## HF on an a-InGaZnO4 surface with an OH density of 6.9 nm⁻², coverage 0.86 per nm², intact
r²SCAN+rVV10 results
remark: one small patch, and a learned potential made the glass; the surface is metastable, as it has a lower form; at best metastable, as a reacted form is lower in r2SCAN+rVV10; a bond of the surface opens
deformation energy of the surface: 0.43 eV
deformation energy of the adsorbate: 0.47 eV
interaction energy of the deformed adsorbate and surface: -1.87 eV
nonlocal dispersion term of the adsorption energy: -0.07 eV
zero-point energy change on adsorption: 0.04 eV
highest harmonic wavenumber of the adsorbate: 1606 cm-1

## Mn(CO)2 + CO⁺ product channel in the gas-phase dissociation of Mn(CO)3⁺
ωB97M-V//ωB97X-D3(BJ) results
remark: not checked against measurements
dissociation energy at 0 K: 8.87 eV

## reaction Co(Cp)* + H* → Co* + CpH* on Co/Si-terminated CoSi(100)
harmonic transition-state theory on rev-vdW-DF2 results
remark: this method missed its lab check on barriers; the saddle is only one stage's, and another may be higher; DFT didn't follow the whole path
log10 of the forward rate constant in s⁻¹ (200 °C, per site at unit coverages): -20.4
log10 of the forward rate constant in s⁻¹ (300 °C, per site at unit coverages): -14.8
log10 of the forward rate constant in s⁻¹ (400 °C, per site at unit coverages): -10.8
log10 of the backward rate constant in s⁻¹ (300 °C, per site at unit coverages): 0.0

## gas-phase reaction CoCp(CO)(PEt3) → CoCp(PEt3) + CO
PBE0-D3(BJ) results
Co-C distance to the leaving ligand in the reactant: 1.693 Å
total Wiberg-Mayer bond order to the leaving ligand: 1.12
relaxed force constant of the bond that breaks: 397 N/m
Bader charge on the leaving ligand in the reactant: -0.31 e
electronic dissociation energy to unrelaxed fragments: 177 kJ/mol

## bixbyite In2O3 (space group Ia-3), Co_In, charge +1, spin 1/2, on the In site with 6 O at a mean 2.18 Å, about S6 symmetry, nucleus: Co with 6 O at 1.94 Å, part of the defect and with the most spin
PBEsol on HSE06 geometries results
remark: transition-metal guests' couplings missed their lab check; the orbital term is left out, and may be large
isotropic ⁵⁹Co hyperfine coupling a: -94.2 MHz
axial ⁵⁹Co hyperfine coupling b (A∥ = a + 2b): 134 MHz

## NiAl (space group Pm-3m), ledge along [011] on the (100) surface terminated by the Al layer, unreconstructed, one layer high, from the vicinal (5 -1 1) surface with terraces 10.1 Å wide, second lowest-energy edge termination in PBEsol at midway chemical potentials, whose least coordinated atom is Al with 6 neighbours, stoichiometric
r²SCAN+rVV10 on rescaled PBEsol geometries results
remark: such dipoles came out smaller than the few measured ones
step dipole moment per period (positive if it lowers the work function): 0.050 D

## gaseous SnH2F2, name: difluorodihydridotin
ωB97M-V//ωB97X-D3(BJ) results
remark: not checked against measurements
vertical ionization energy: 12.57 eV
adiabatic ionization energy: 11.75 eV
adiabatic electron affinity: 0.89 eV
anion vertical detachment energy: 2.78 eV

## Mo (110), bare, reaction Ta(NMe2)5 → TaC8H24N4* + C2H6N* (Ta(NMe2)5 = pentakis(dimethylamido)tantalum), 1.12 nm² cell, gas at 10 Pa
transition-state theory on r²SCAN+rVV10 results
remark: this method missed its lab check on sticking probabilities; the adsorbed molecule has a nearly broken bond; the saddle may be that of another motion; with estimated vibrations
log10 of the prefactor of the reaction from the adsorbed state in s⁻¹ (250 °C): 13.3
log10 of the rate constant of the reaction from the adsorbed state in s⁻¹ (250 °C): 1.7

## beta-Si3N4 (space group P63/m), interstitial Al, in the growth that favours it most, with chemical potentials relative to the elements of -1.02 eV for Al
r²SCAN with HSE06 band edges results
remark: a lower state may be missing; the guest may have taken a host atom's site; not checked against measurements
formation energy with Fermi level at valence band top (charge 0): 5.50 eV
formation energy with Fermi level at valence band top (charge -1): 9.73 eV

## elementary step CH2CHCH2* + * → CH2CCH2* + H* on Cu(111)
rev-vdW-DF2 results
C-H distance in the transition state (breaking bond): 1.91 Å
magnitude of the transition state's imaginary frequency (rigid slab): 930 cm-1
net Bader charge on the adsorbate in the transition state: -0.47 e
zero-point correction to the forward barrier: -0.22 eV

## RuSi (space group Pm-3m), substrate-free layer, 0.76 nm thick, parallel to the (111) plane, 9 atomic layers, both faces Si-terminated, 300 K, current along [10-1]
RPBE on rescaled r²SCAN geometries results
remark: not checked against measurements
ballistic conductance per width (Fermi level shifted by -0.2 eV): 7.41 G₀/nm
ballistic conductance per width (Fermi level shifted by -0.1 eV): 7.43 G₀/nm
ballistic conductance per width (Fermi level shifted by +0.1 eV): 5.40 G₀/nm
ballistic conductance per width (Fermi level shifted by +0.2 eV): 3.69 G₀/nm

## 4-atom Mo cluster on the TiN(111) surface terminated with a monolayer of NH substituting for the next N layer, lowest form found, unreacted with the surface
RPBE results
remark: the same calculation in r2SCAN+rVV10 missed its lab check; rests on an intact structure that is metastable against reacting with the surface; an idealized termination
binding energy per atom against isolated adatoms (positive if bound): 0.88 eV
energy to detach one atom as an isolated adatom: 1.79 eV
energy per atom relative to the bulk metal: 2.31 eV
binding energy per atom against free atoms (positive if bound): 3.34 eV
energy to split into adsorbed clusters of 2 and 2 atoms: 2.83 eV

## columnar-ordered Mg-substituted wurtzite ZnO (Mg on 50% of cation sites, filled columns parallel to the c axis), stress-free, Zn24Mg24O48 cell
HSE06 hybrid DFT results
remark: not checked against measurements
longitudinal sound speed along c at open circuit: 7.12 km/s

## gaseous GaMe(AsH3), name: (arsine)(methyl)gallium
ωB97X-D3(BJ) results
Ga-C distance: 2.056 Å
Ga-As distance: 3.130 Å
As-Ga-C angle: 77 degrees

## wurtzite GaN (space group P63mc), F on N's site, charge +2, no free-carrier scattering, 1e20 defects/cm³
HSE06 (partly with r²SCAN force constants) + T-matrix and Boltzmann transport results
remark: the same calculation in r2SCAN missed its lab check on dopants that give free carriers
mean phonon-defect scattering rate from the mass change alone (1 THz): 0.00021 ns⁻¹
mean phonon-defect scattering rate from the mass change alone (1.5 THz): 0.0011 ns⁻¹
mean phonon-defect scattering rate from the mass change alone (2 THz): 0.0033 ns⁻¹
mean phonon-defect scattering rate from the mass change alone (3 THz): 0.017 ns⁻¹
mean phonon-defect scattering rate from the mass change alone (4 THz): 0.063 ns⁻¹
mean phonon-defect scattering rate from the mass change alone (6 THz): 0.10 ns⁻¹

## indium zinc oxide (amorphous, 1 In per 2 Zn), O atom (bonded to 2 In and 2 Zn; 3.72 Å from the defect) at an O vacancy (charge +2; the missing O was bonded to 1 In and 3 Zn; nearest metals Zn at 2.0 Å, Zn at 2.2 Å, In at 2.4 Å, Zn at 2.7 Å and Zn at 3.3 Å)
r2SCAN meta-GGA results
remark: such values missed their lab check; a learned potential made the glass; includes a lasting rearrangement of the glass
quadrupole coupling C_Q of ¹⁷O: -1.52 MHz
field-gradient asymmetry η: 0.25

## bare m-HfO2(001) surface, etch step CH3Cl(g) → CH3 (on 1 O) + Cl (on 2 Hf) (CH3Cl breaking its C-Cl bond), 1.06 nm² cell
r²SCAN+rVV10 results
remark: the surface is metastable, as it has a lower form
zero-point correction to the activation barrier (from the adsorbed state): -0.06 eV
zero-point correction to the transition-state energy (relative to the separated reactants): -0.02 eV
zero-point correction to the adsorption energy before reaction: 0.05 eV
zero-point correction to the reaction energy (from the separated reactants to the product): 0.07 eV

## elementary step Ti(CH3)Cl3* + AlH2* → Ti(CH3)Cl2* + AlH2Cl* on the Al-terminated (110) surface of γ-TiAl
rev-vdW-DF2 results
remark: this method missed its lab check
activation barrier from the separately adsorbed reactants: 0.39 eV

## the aqueous equilibrium [Cu(H2O)4]⁺ + C5H8NO2⁻ ⇌ [Cu(C5H8NO2)(H2O)] + 3 H2O, ligand, in any protonation state: L-prolinate
DLPNO-CCSD(T)/CBS//B3LYP-D4 plus ωB97M-V/SMD solvation with no outer waters results
remark: the same calculation in ωB97M-V/SMD missed its lab check; the method's mean absolute error on like measurements is 9.5 log units
log10 of the binding constant at 25 °C: 14.6

## amorphous Ga-Zn oxide (Ga:Zn = 1:5), Zn atom (bonded to 4 O at 1.91 to 2.06 Å) (the lower in coupling of 2 such), defect-free, quenched sample 2
HSE06 on r²SCAN geometries results
remark: such values missed their lab check; a learned potential made the glass
quadrupole coupling C_Q of ⁶⁷Zn: -26.7 MHz

## surface reaction SiH2Cl_ads → SiHCl_ads + H_ads on CoSi2(110), Co/Si termination
harmonic transition-state theory on optB88-vdW//rev-vdW-DF2 results
remark: the same calculation in rev-vdW-DF2 missed its lab check on barriers
log10 of the forward rate constant in s⁻¹ (200 °C): 12.4
log10 of the forward rate constant in s⁻¹ (300 °C): 12.6
log10 of the forward rate constant in s⁻¹ (400 °C): 12.7
log10 of the backward rate constant in s⁻¹ (300 °C, per site at unit coverages): 12.8

## the reaction Ru(cymene)(chd)* → Ru(cyclo[C(CH(CH3)2)CHCHC(CH2)CHCH])(chd)* + H* on Ru(0001) precovered with 10.1 H per nm², 1.59 nm² cell, chd: 1,3-cyclohexadiene, cymene: p-cymene
harmonic transition-state theory on rev-vdW-DF2 results
remark: this method missed its lab check on clean surfaces' barriers; the search may have missed a lower arrangement of the layer; may be too fast, as any rise to the separated fragments isn't counted
log10 of the forward rate constant in s⁻¹ (200 °C): 10.1
log10 of the forward rate constant in s⁻¹ (300 °C): 10.6
log10 of the forward rate constant in s⁻¹ (400 °C): 11.0

## reaction Ti(CH3)* + H* → Ti* + CH4* on Si-terminated TiSi(210) (axes b < c < a)
rev-vdW-DF2 results
remark: the saddle is only one stage's, and another may be higher; DFT didn't follow the whole path
Ti-C distance in the transition state (breaking bond): 2.10 Å
C-H distance in the transition state (forming bond): 1.46 Å
magnitude of the transition state's imaginary frequency (rigid slab): 862 cm-1
net Bader charge on the adsorbate in the transition state: 0.61 e
zero-point correction to the forward barrier: -0.01 eV

## amorphous In-Ga oxide (In:Ga = 3:1), O atom (bonded to 3 In; 2.71 Å from the defect) at an O vacancy (charge 0; the missing O was bonded to 4 In; nearest metals In at 1.9 Å, In at 2.1 Å, In at 2.3 Å, In at 3.0 Å and Ga at 3.2 Å)
HSE06 on r²SCAN geometries results
remark: such values missed their lab check; a learned potential made the glass; it may ionize in a larger cell
quadrupole coupling C_Q of ¹⁷O: 5.09 MHz